| Formula | Space group | System | Method | Substitutional energy [eV] |
|---|---|---|---|---|
| sulphotsumoite (Bi₃Te₂S) | - | Br_Te defect (6-fold site), substitution level 1/12 | r2SCAN+D3(BJ) | -0.35 |
| Zr₅Si₃N | P6₃/mcm, hexagonal | Sb_Si defect, substitution level 1/12 | r2SCAN | 0.40 |